compound  method  remark  formation energy when neutral (from bcc Fe, bcc Mo and solid Te) [eV]
substitutional Fe on the Mo site next to Te vacancy in freestanding 2H-MoTe2 monolayer  DFT-HSE06  a hybrid suits the metal reservoir poorly; not checked against measurements  3.49